DFT results

1. ordered Sc0.5Ga0.5N(100) surface (Pmn2_1, No. 31), t_film = 5.0 Å: DFT-PBEsol valence band maximum below the vacuum level 4.52 eV
2. potassium lutetium tetrafluoride(11-20) surface (R-3m, No. 166), t_film = 3.9 Å: HSE06@PBE valence band maximum below the vacuum level 9.89 eV